Simulation summary

When the (110) surface of zinc-blende NbN in F-43m (6.7 Å film) is calculated with DFT-r2SCAN, the surface energy is 0.74 J m-2.
We ran LDA (VWN) on B2 MnPd in Pm-3m (remark: not the ground state) and found that its average DOS within approximately ±0.2 eV of the Fermi level is 0.634 states/eV per atom, its electron spin polarization in an energy window around EF is -58.47 % and its highest spin moment of any atom is 3.793 μ_B. As measured, MnPd (CuAuI type, P4/mmm) has an ordered moment of 4.4 μB (for Mn, 298 K, neutron diffraction).
When a Se dopant on a Cl site in CdCl2-type MgCl2 (under +2% of biaxial strain in the (0001) plane, 6.25% Se) is calculated with PBE+D3(BJ), the net spin magnetic moment per cell is 1.003 μ_B and the highest spin moment of any atom is 0.474 μ_B.
We ran DFT-PBEsol on a (001) film of ZrSb (about 8 Å thick, with As for the outermost Sb) and found that its electron work function is 3.82 eV.
We ran DFT-PBEsol on the (11-20) surface of Fe2AsI in P-6m2 (3.7 Å film) and found that its average nearest-neighbor distance ⟨dNN⟩ is 2.443 Å, its distance between the top and bottom atomic planes of the slab is 2.643 Å and its minimum nearest-neighbour distance is 2.347 Å.
When TiTaC2 in Pmmn is calculated with r²SCAN+SOC, the average DOS within approximately ±0.4 eV of the Fermi level is 0.285 states/eV per atom.
We ran DFT-PBEsol on the (001) surface of silver oxide AgO in No. 88 (6.9 Å film) and found that its electron work function is 4.57 eV.
When intermetallic HfCu(110) surface in No. 221 (4.5 Å film) is calculated with DFT-PBE (remark: doubtful: it includes the strain energy of another functional's geometry), the surface energy is 1.83 J m-2.
When the (11-20) surface of GaAlPSb in P3m1 (6.1 Å film) is calculated with DFT-HSE06, the conduction band minimum below the vacuum level is 4.41 eV.
When Cd substituting for Ga in Sc2InGaN4 in I4/mmm (1 in 4) is calculated with SevenNet-0 (machine-learned potential), the substitution energy E_sub is 1.36 eV.
We ran DFT-HSE06 on a neutral Sn monovacancy (4-fold site) in spinel Sn3N4 (28-atom cell) and found that its calculated max. energy gap near EF is 0.590 eV, its calculated ε(lowest unoccupied) − ε(highest occupied) is 0.000 eV, its net spin magnetic moment per cell is 4 μ_B and its highest spin moment of any atom is 0.615 μ_B. Experiment gives undoped Sn3N4 (γ, spinel, Fd-3m) a band gap of 1.6 eV (direct, approximate).
When Co substituting for V in VMoN2 in P63/mmc (1 in 8) is calculated with DFT-PBE, the average DOS within approximately ±0.4 eV of the Fermi level is 0.423 states/eV per atom, the electron spin polarization in an energy window around EF is 3.74 %, the net spin magnetic moment per cell is 3.022 μ_B and the highest spin moment of any atom is 1.802 μ_B.
When intermetallic NiAu(10-10) surface in No. 166 (6.5 Å film) is calculated with DFT-PBE, the surface energy is 1.01 J m-2.
We ran DFT-PBE on a Li dopant on an Au site in intermetallic AuCu3Sn4 in No. 12 (1 in 4) and found that its a-axis length is 12.74 Å, its b-axis lattice constant is 4.251 Å, its c-axis lattice parameter is 7.341 Å, its average distance from the dopant site to its 8 nearest neighbors is 2.748 Å and its lattice volume change on a per-atom basis is -0.769 %.
When GeSiO4(001) surface in No. 14 (4.7 Å film) is calculated with DFT-PBEsol, the average nearest-neighbor distance ⟨dNN⟩ is 1.656 Å, the distance between the top and bottom atomic planes of the slab is 4.022 Å and the minimum nearest-neighbour distance is 1.616 Å.
When the potassium selenide K2Se3 in No. 36 is calculated with PET-MAD-S 1.6 (machine-learned potential), the E_f is -0.97 eV atom⁻¹.
When a Zn dopant on an In site (site 1 of 3) in indium gallium aluminum nitride In3Ga2AlN6 in No. 156 (11.1% Zn) is calculated with DFT-PBEsol, the a-axis length is 3.313 Å, the c-axis lattice parameter is 16.40 Å, the average distance from the dopant site to its 4 nearest neighbors is 2.010 Å and the lattice volume change on a per-atom basis is -1.822 %.
We ran PET-MAD-S 1.6 (machine-learned potential) on W3Al in Immm and found that its E_f is 0.03 eV atom⁻¹.
We ran PBE+D3(BJ) on a neutral Se monovacancy (site 3 of 3) in MoWSSe3 in No. 156 (24-atom cell) and found that its calculated max. energy gap near EF is 0.285 eV and its calculated ε(lowest unoccupied) − ε(highest occupied) is 0.285 eV.
When a (010) film of PdIn2 (about 7 Å thick ({100} on the underlying tetragonal axes), with Ga for the outermost In) is calculated with DFT-r2SCAN (remark: doubtful), the average DOS within approximately ±0.2 eV of the Fermi level is 0.361 states/eV per atom.
When a 2D slab of Ge3H (with Cl for the outermost H) is calculated with DFT-HSE06, the calculated VBM–CBM gap is 0.99 eV.
We ran PBE+rVV10L on intermetallic SrPdCdGa2(110) surface in No. 129 (8.8 Å film) (remark: doubtful: it includes the strain energy of another functional's geometry) and found that its surface energy is 0.99 J m-2.
When α-Sn(110) surface (11.7 Å film, hydrogen-capped) is calculated with rVV10 (remark: doubtful: it includes the strain energy of another functional's geometry), the excess energy per unit surface area vs. the bulk and free H2 molecules is 0.654 J m-2.
When intermetallic PtPb4(001) surface in No. 68 (13.3 Å film) is calculated with DFT-PBEsol, the electron work function is 3.94 eV.